At the r²SCAN-D4/SMD//B3LYP-D4 level, the aqueous SiF₃-OSi(OH)₃ + H₂O₂ reaction (Si–O cleaved, etchant O–O bond preserved, SiO₂ cluster model) (3 additional explicit H₂O, etchant at 1 mol L⁻¹, associative reaction path) (remark: this method missed its lab check) shows a Gibbs energy of the reactant complex relative to the separated reactants (25 °C) of 9.5 kJ/mol, a Gibbs energy of the first transition state relative to the separated reactants (Si-O forms and H transfer, 25 °C) of 18.4 kJ/mol, a Gibbs energy of the first intermediate relative to the separated reactants (adduct, 25 °C) of 12.0 kJ/mol, a Gibbs energy of the second transition state relative to the separated reactants (Si-O forms, 25 °C) of 44.9 kJ/mol, a Gibbs energy of the second intermediate relative to the separated reactants (adduct, 25 °C) of 30.0 kJ/mol and a Gibbs energy of the third transition state relative to the separated reactants (H transfer, 25 °C) of 37.8 kJ/mol.

According to PBE0-D3(BJ)/SMD//B3LYP-D4, Ge–O bond cleavage in Ge(OH)F₂-OSiH₃ (a cluster model of SiGe oxide) by HF and H₃O⁺ in aqueous solution (associative route in 1 M pre-associated etchant with 3 extra explicit solvent waters) (remark: this method missed its lab check) has a Gibbs energy of the reactant complex relative to the separated reactants (25 °C) of 25.0 kJ/mol, a Gibbs energy of the first intermediate relative to the separated reactants (adduct, 25 °C) of 10.0 kJ/mol, a Gibbs energy of the second transition state relative to the separated reactants (Ge-O forms and H transfer, 25 °C) of 32.5 kJ/mol, a Gibbs energy of the second intermediate relative to the separated reactants (adduct, 25 °C) of -1.0 kJ/mol, a Gibbs energy of the third intermediate relative to the separated reactants (adduct, 25 °C) of 7.6 kJ/mol and a Gibbs energy of the fourth transition state relative to the separated reactants (Ge-O breaks, 25 °C) of 37.7 kJ/mol.

According to r²SCAN-D4/SMD//B3LYP-D4, the aqueous cleavage of the Zn-O bond of Zn(OH)(H2O)2-OZn(OH)(H2O)2 (a cluster model of an oxide of In, Ga, Zn or Sn, such as IGZO or ITO) by Cl⁻ (pathway with the entering group first bound to the metal, at 1 M etchant with 3 more explicit waters) (remark: this method missed its lab check; includes the metal's uptake of water; the metal may hold too few waters; forms with a further bridge, which can be much lower, were left out) has a Gibbs energy of the reactant complex relative to the separated reactants (25 °C) of -20.3 kJ/mol and a Gibbs energy of the intermediate relative to the separated reactants (with the bond whole and a new group other than water on the metal, 25 °C) of -46.2 kJ/mol.

According to LC-ωPBE-D3(BJ)/SMD//B3LYP-D4, the aqueous cleavage of the Si-N bond of Si(NH2)2F-N(SiH3)2 (a cluster model of silicon nitride) by water (helped by NH3) (3 further explicit waters, etchant at 1 mol/L, associative path) (remark: this method missed its lab check) has a Gibbs energy of the reactant complex relative to the separated reactants (25 °C) of 29.6 kJ/mol, a Gibbs energy of the first transition state relative to the separated reactants (Si-O forms, 25 °C) of 48.7 kJ/mol, a Gibbs energy of the first intermediate relative to the separated reactants (adduct, 25 °C) of 36.5 kJ/mol, a Gibbs energy of the second intermediate relative to the separated reactants (adduct, 25 °C) of 26.1 kJ/mol, a Gibbs energy of the third intermediate relative to the separated reactants (adduct, 25 °C) of -13.5 kJ/mol and a Gibbs energy of the fourth intermediate relative to the separated reactants (adduct, 25 °C) of 31.6 kJ/mol.

At the ωB97M-V/SMD//B3LYP-D4 level, F⁻ cleavage of the Si-O bond in Si(C₆H₅)(OH)₂-OSiH₃, a cluster model of a low-k film or silane monolayer, in aqueous solution (3 additional explicit H₂O, etchant at 1 mol L⁻¹, associative reaction path) (remark: this method missed its lab check) shows a Gibbs energy of the reactant complex relative to the separated reactants (25 °C) of 10.4 kJ/mol, a Gibbs energy of the first transition state relative to the separated reactants (Si-F forms, 25 °C) of 29.9 kJ/mol, a Gibbs energy of the intermediate relative to the separated reactants (adduct, 25 °C) of 28.7 kJ/mol, a Gibbs energy of the second transition state relative to the separated reactants (Si-O breaks, 25 °C) of 57.7 kJ/mol and a Gibbs energy of the product complex relative to the separated reactants (25 °C) of 30.4 kJ/mol.

At the DLPNO-CCSD(T)/CBS//B3LYP-D4 plus ωB97M-V/SMD solvation level, Si-H bond oxidation by H₂O₂ in aqueous solution (Si cluster model SiH(SiH₃)₂-H) (+1 explicit H2O, [etchant] = 1 M, multi-step oxidation mechanism) (remark: this method missed its lab check) shows a Gibbs energy of the reactant complex relative to the separated reactants (25 °C) of 31.6 kJ/mol, a Gibbs energy of the first transition state relative to the separated reactants (Si-O forms, 25 °C) of 152.2 kJ/mol, a Gibbs energy of the intermediate relative to the separated reactants (adduct, 25 °C) of 148.0 kJ/mol, a Gibbs energy of the second transition state relative to the separated reactants (H-O forms, Si-H breaks and O-O breaks, 25 °C) of 161.7 kJ/mol and a Gibbs energy of the product complex relative to the separated reactants (25 °C) of -395.5 kJ/mol.

At the PBE0-D3(BJ)/SMD//B3LYP-D4 level, aqueous-phase scission of the gallium–oxygen bond in GaCl₂(H₂O)-OGa(OH)₂(H₂O) (a molecular model for Ga₂O₃) by the HF₂⁻ ion (pathway with the entering group first bound to the metal, at 1 M etchant with 3 more explicit waters) (remark: this method missed its lab check; includes the metal's uptake of water; the metal may hold too few waters; forms with a further bridge, which can be much lower, were left out) shows a Gibbs energy of the reactant complex relative to the separated reactants (25 °C) of -11.2 kJ/mol, a Gibbs energy of the first transition state relative to the separated reactants (Ga-F forms, 25 °C) of 24.9 kJ/mol, a Gibbs energy of the first intermediate relative to the separated reactants (with the bond whole and a new group other than water on the metal, 25 °C) of -4.7 kJ/mol, a Gibbs energy of the second transition state relative to the separated reactants (Ga-F forms and H transfer, 25 °C) of -0.2 kJ/mol, a Gibbs energy of the second intermediate relative to the separated reactants (with the bond whole and a new group other than water on the metal, 25 °C) of -11.1 kJ/mol and a Gibbs energy of the third transition state relative to the separated reactants (Ga-O breaks, 25 °C) of 17.2 kJ/mol.

According to PBE0-D3(BJ)/SMD//B3LYP-D4, the aqueous cleavage of the Si-N bond of SiF3-NHSiH3 (a cluster model of silicon nitride) by acid hydrolysis with H3O⁺ (no further explicit waters, etchant at 1 mol/L, associative path) (remark: this method missed its lab check; with so few waters the separated reactants lie too high, so the etchant seems too reactive) has a Gibbs energy of the reactant complex relative to the separated reactants (25 °C) of 11.8 kJ/mol, a Gibbs energy of the first transition state relative to the separated reactants (Si-O forms, 25 °C) of 22.3 kJ/mol, a Gibbs energy of the intermediate relative to the separated reactants (adduct, 25 °C) of -15.2 kJ/mol, a Gibbs energy of the second transition state relative to the separated reactants (Si-N breaks and H transfer, 25 °C) of 76.5 kJ/mol and a Gibbs energy of the product complex relative to the separated reactants (25 °C) of -81.2 kJ/mol.

According to PBE0-D3(BJ)/SMD//B3LYP-D4, the aqueous oxidation of the Si-P bond of SiH2(OH)-PH2 (a cluster model of phosphorus-doped silicon) by H2O2 with HCl (microsolvated by 3 additional waters, 1 M etchant with its components preassociated, oxidation via a stepwise route) (remark: this method missed its lab check) has a Gibbs energy of the reactant complex relative to the separated reactants (25 °C) of 13.2 kJ/mol, a Gibbs energy of the first transition state relative to the separated reactants (Si-O forms and 2 H transfers, 25 °C) of 56.8 kJ/mol, a Gibbs energy of the intermediate relative to the separated reactants (adduct, 25 °C) of 45.1 kJ/mol, a Gibbs energy of the second transition state relative to the separated reactants (P-O forms, Si-P breaks, O-O breaks and H transfer, 25 °C) of 82.2 kJ/mol and a Gibbs energy of the product complex relative to the separated reactants (25 °C) of -399.3 kJ/mol.

According to ωB97M-V/C-PCM//B3LYP-D4, the aqueous reaction in which the HO₂⁻ anion oxidizes the silicon–germanium bond of the SiGe model cluster Si(GeH₃)(OH)₂-GeH₃ (no extra waters treated explicitly, 1 molar etchant, oxidation in multiple steps) (remark: this method missed its lab check; with so few waters the separated reactants lie too high, so the etchant seems too reactive) has a Gibbs energy of the reactant complex relative to the separated reactants (25 °C) of -54.4 kJ/mol, a Gibbs energy of the first transition state relative to the separated reactants (Si-O forms and H transfer, 25 °C) of -24.4 kJ/mol, a Gibbs energy of the intermediate relative to the separated reactants (adduct, 25 °C) of -72.7 kJ/mol, a Gibbs energy of the second transition state relative to the separated reactants (Ge-O forms, Si-Ge breaks, O-O breaks and H transfer, 25 °C) of -50.3 kJ/mol and a Gibbs energy of the product complex relative to the separated reactants (25 °C) of -515.0 kJ/mol.

At the LC-ωPBE-D3(BJ)/SMD//B3LYP-D4 level, Ti–O bond cleavage in Ti(OH)₂F-OTi(OH)₃ (a cluster model of TiO₂) by HF together with H₃O⁺ in aqueous solution (pathway with the new ligand coordinating to the metal first, 3 additional explicit waters, preformed etchant complex at 1 mol/L) (remark: this method missed its lab check; includes the metal's uptake of water; the metal may hold too few waters; forms with a further bridge, which can be much lower, were left out) shows a Gibbs energy of the reactant complex relative to the separated reactants (25 °C) of -41.1 kJ/mol, a Gibbs energy of the first transition state relative to the separated reactants (Ti-F forms and H transfer, 25 °C) of -9.9 kJ/mol, a Gibbs energy of the intermediate relative to the separated reactants (with the bond whole and a new group other than water on the metal, 25 °C) of -79.9 kJ/mol, a Gibbs energy of the second transition state relative to the separated reactants (Ti-O breaks, 25 °C) of -33.9 kJ/mol and a Gibbs energy of the product complex relative to the separated reactants (25 °C) of -48.1 kJ/mol.

At the ωB97M-V/SMD//B3LYP-D4 level, the aqueous cleavage of the Ge-Ge bond of GeH2(GeH3)-GeH3 (a cluster model of germanium) by HF2⁻ (1 further explicit water, etchant at 1 mol/L, direct path with no adduct) (remark: this method missed its lab check; with so few waters the separated reactants lie too high, so the etchant seems too reactive) shows a Gibbs energy of the reactant complex relative to the separated reactants (25 °C) of 31.1 kJ/mol, a Gibbs energy of the transition state relative to the separated reactants (2 Ge-F bonds form, Ge-Ge breaks and H transfer, 25 °C) of 141.0 kJ/mol and a Gibbs energy of the product complex relative to the separated reactants (25 °C) of 35.7 kJ/mol.